First-principles data

At the scalar-relativistic MP2 level, a two-atom system of uncharged Mn and Ta in free space (spin-polarized (unrestricted), lowest state found) (remark: less sure, as one determinant describes the pair poorly; unlike r2SCAN's) shows a net number of unpaired spins at a separation of 1.8 Å of 2 and a net number of unpaired spins at a separation of 2 Å of 2.